We ran HSE06 on marcasite-type osmium diantimonide and found that its calculated electronic band gap is 0.90 eV. In experiments on it, the band gap is 0.2 eV.

When ZrCdAg2 (space group I-4m2, no. 119) is calculated with HSE12s, the near-Fermi-level density of states (DOS, window half-width ≈ 0.2 eV) is 0.348 states/eV per atom and the mean carrier speed at the Fermi energy is 5.757 10⁵ m/s.

We ran SevenNet-0 (machine-learned potential) on ordered Mg1.75Zn0.25Sn (space group P-43m, no. 215) (remark: without LO-TO splitting) and found that its highest optical phonon frequency at Γ is 218 cm⁻¹.

We ran r²SCAN+rVV10 on NbF4 (niobium tetrafluoride) (space group I4/mmm, no. 139) (-2% strain applied along the [100] axis) and found that its c-axis length is 7.796 angstrom, its calculated density is 4.429 g/cc, its ⟨d_NN⟩ is 1.934 angstrom, its shortest center-to-vertex distance in the F coordination polyhedron is 1.880 angstrom, its longest F–neighbour distance in the first coordination sphere is 2.037 angstrom and its mean transverse normal strain is 0.094 %. Experiment gives unstrained NbF4 (I4/mmm) a density of 4.01 g/cm³ (powder, directly observed density). Experiment gives unstrained NbF4 (tetragonal, I4/mmm) a = 4.082, c = 8.161 Å.